First-principles data

Within PBEsol ΔSCF on r2SCAN+rVV10 geometries, a Cl atom (bonded to Si of the surface) of reacted SiH2Cl2 (split into ClH2Si (on C and Si) and Cl (on Si)) on bare 4H-SiC(11-20) (coverage 0.93 × 10¹⁴ cm⁻²) (remark: not checked against measurements; other products may be lower) is found to have a core-level Cl 2p3/2 binding-energy shift (relative to Cl bonded to Si in gaseous SiH2Cl2) of -2.17 eV.